Formula & Symmetry & Case & Theory & Remark & Result \\
\hline
Y2Si2O7 glass & - & reaction Si-O + NH3 → Si-NH2 + H-O of one molecule with one Si-O bond, at one 1.61 Å bond chosen for a low-energy saddle point, where the Si under attack has 4 O neighbours and the leaving O has 1 Si and 2 Y, its other bonds lying at 88° and 141° to this one & PBE0-D3(BJ) on r2SCAN+rVV10 geometries & not checked against measurements; a learned potential made the glass; other bonds change too; the search is unsure in glasses with a metal & E(pre-reaction complex) − E(empty glass) − E(free molecule) -0.80 eV \\
α-quartz silica & - & F_i–N_O, total spin moment of 1 μB in the +1 charge state and 0 μB in the 0 charge state & DD-r2SCAN & such barriers missed their lab check, and real ones can be far lower & classical barrier for hole capture at charge state 0 (configuration-coordinate diagram) 0.60 eV; Marcus barrier height for hole trapping at the defect with charge 0 0.45 eV \\
silicon dangling bond back-bonded to three oxygen atoms near the interface of SiO2 with Si(001) & - & 3.1 Å into the amorphous SiO2 from interface 1, total charge 0, reaction: Si• + NH3 → Si-NH2 + H & HISS & one path at one site in one model; the bonds that change differ from those named; not checked against measurements & apparent reaction barrier measured from the isolated neutral dangling bond and gaseous NH3 0.15 eV \\
Cl_i near the a-HfO2/a-InGaZn4O7 interface & - & 3.2 Å into the amorphous InGaZn4O7 from interface 2, bonded to 3 Hf + 1 In + 1 Zn at charge +3, bonded to 2 Zn at charge -1 & HSE06 & one site in one model & total spin moment in charge state 0 1 μB; nearest-neighbour distance of the Cl atom (Cl–Zn), q = 0 2.317 Å; partial charge of the chlorine atom from intrinsic atomic orbitals, charge state 0 -0.48 e; Hirshfeld spin on the main spin-bearing atom, O, q = 0 0.74 μB \\
amorphous In-Zn oxide (In:Zn = 1:2) & - & O atom (bonded to 3 In and 1 Zn; 3.41 Å from the defect) at an O vacancy holding one H (charge +1; as H on metal; the missing O was bonded to 4 Zn; nearest metals Zn at 1.9 Å, Zn at 1.9 Å, Zn at 2.0 Å, Zn at 2.5 Å and Zn at 3.5 Å) & LAK on r2SCAN geometries & such values missed their lab check; a learned potential made the glass; the sign means little, as η is near 1 & electric quadrupole coupling constant C_Q of the O-17 nucleus -1.61 MHz \\
luzonite Ga0.75Al0.25As & P-43m & Pt_Al, ordered phase of the alloy, optimal growth conditions for incorporation, chemical potentials of -1.24 eV (Pt) and -0.98 eV (Al) relative to their elemental references & r2SCAN with HSE06 band edges & the defect may not keep this charge in a larger cell; not checked against measurements & defect formation energy of the +3 charge state for E_F at the valence band edge 2.63 eV \\
V_N near the Si3N4/Al0.25Ga0.75N interface on the polar faces of Al0.25Ga0.75N & - & 5.0 Å into the amorphous Si3N4 from interface 1, the metal face, (0001), of Al0.25Ga0.75N against Si3N4, at a site bonded to 3 Si, Fermi level at the VBM of Al0.25Ga0.75N, against N2 molecules & r2SCAN & one site in one model; includes a wider rearrangement of the stack; not checked against measurements & ΔE_f, charge state +1 -2.44 eV; ΔE_f, charge state 0 -0.40 eV; ΔE_f, charge state -1 2.37 eV \\
wurtzite-phase Al0.86Sc0.14N(0001) film with top and bottom WSi2(110) electrodes shorted together & - & 8 cation planes thick, ordered alloy with zigzag chains of the rarer cation, tetragonal WSi2 strained to fit the film, abrupt single-domain model & spin-polarized r2SCAN+rVV10 on geometries relaxed without spin & the same calculation in r2SCAN+rVV10 missed its lab check; the electrode is strained by up to 7.7%; an electrode reconstructed; includes any change in the interface's bonding & electron barrier with polarization pointing away from the electrode minus that with it pointing toward the electrode -0.41 eV \\